Calculated properties

According to DFT (PBE), the (11-20) surface of Si2GeSn in P3m1 (6.1 Å film, hydrogen-capped) has an E_vac − E_VBM of 4.84 eV.
According to DFT (PBEsol), the In2AlNSb2 (11-20) surface in P3m1 (8.3 Å film) has an E_vac − E_VBM of 4.77 eV.
According to DFT-LDA, the 6H-zinc monosulfide (10-10) surface in P63mc (10.9 Å film) has an E_vac − E_VBM of 5.10 eV. In experiments on ZnS (phase not stated), the ionisation energy is 7.5 eV.
At the HSE06@PBE level, the Li2TaNbO6 (11-20) surface in R-3 (10.4 Å film) (remark: doubtful: the cells may differ in a second way, such as a distortion that only some of them made, so their differences needn't come from the stated change) shows an E_vac − E_VBM of 8.03 eV.
At the DFT-LDA level, the ordered PbSe0.6Te0.4 (100) surface in C2/m (19.1 Å film) shows an E_vac − E_VBM of 4.94 eV.
At the PW91 level, the zinc silicon nitride (11-20) surface in R3m (6.2 Å film) shows an E_vac − E_VBM of 5.56 eV.
According to PBE+D3(BJ), a 2D sheet of indium(II) sulfide in P63/mmc (3 layers) has an E_vac − E_VBM of 5.99 eV.
At the DFT (PBEsol) level, the ordered Ge0.75Si0.25 (10-10) surface in P63mc (3.4 Å film, hydrogen-capped) shows an E_vac − E_VBM of 4.87 eV.
At the HSE06@PBE level, the ordered Hf0.5Zr0.5O2 (010) surface in P21/m (3.6 Å film) shows an E_vac − E_VBM of 7.26 eV.
According to HSE06@PBE, a 2D sheet of Cd3Br4Cl2 in P-1 (1 layer) has an E_vac − E_VBM of 8.16 eV.
According to DFT (PBE), the h-magnesium monoxide (0001) surface (6.3 Å film) has an E_vac − E_VBM of 5.54 eV. In the lab, MgO (Fm-3m) shows an ionisation energy of 9.1 eV (UPS).
At the r2SCAN meta-GGA level, the thallium lead triiodide (110) surface in Cmcm (13.1 Å film) shows an E_vac − E_VBM of 6.18 eV.
At the DFT (PBEsol) level, a (010) slab of Y3Sc2InN6 (about 7 Å thick ({110} on the underlying tetragonal axes)) shows an E_vac − E_VBM of 3.37 eV.
According to HSE06@PBE, the rock-salt barium monotelluride (110) surface in Fm-3m (17.5 Å film) has an E_vac − E_VBM of 4.42 eV. In the lab, BaTe (cubic, Fm-3m) shows an ionisation energy of 4.8 eV (298 K, photoelectric threshold).
According to HSE06@PBE, a 2D sheet of Hf2ZrS6 in C2/m (2 layers) has an E_vac − E_VBM of 6.88 eV.
At the DFT (PBEsol) level, the CaPbTe2 (11-20) surface in R-3m (4.5 Å film) shows an E_vac − E_VBM of 5.05 eV.
At the DFT (PBEsol) level, the (001) surface of GdScO3 in Pnma (5.4 Å film) shows an E_vac − E_VBM of 5.74 eV.
At the DFT (PBEsol) level, the chromium orthoniobate (100) surface in I-4m2 (3.9 Å film) shows an E_vac − E_VBM of 5.08 eV.
According to HSE06@PBE, a 2D sheet of alpha-stannous sulfide in Pnma (1 layer) has an E_vac − E_VBM of 4.94 eV. Experimentally, SnS (Pnma) has an ionisation energy of 4.71 eV (single crystal, 300 K, XPS).
At the DFT-LDA level, the cubic cadmium difluoride (110) surface (9.4 Å film) shows an E_vac − E_VBM of 7.58 eV. As measured, CdF2 (Fm-3m) has an ionisation energy of 11.7 eV (photoemission threshold, UPS).
At the PBEsol+D3 level, the ordered In0.5Ga0.5Sb (11-20) surface in P3m1 (6.8 Å film) shows an E_vac − E_VBM of 4.95 eV.
At the DFT-LDA level, a 2D sheet of Ga3Se2S shows an E_vac − E_VBM of 5.98 eV.
According to PBE+D3(BJ), the NaSbSeTe (11-20) surface in R3m (10.6 Å film) has an E_vac − E_VBM of 4.59 eV.
At the DFT (PBEsol) level, the w-boron nitride (10-10) surface (13.2 Å film) shows an E_vac − E_VBM of 6.48 eV.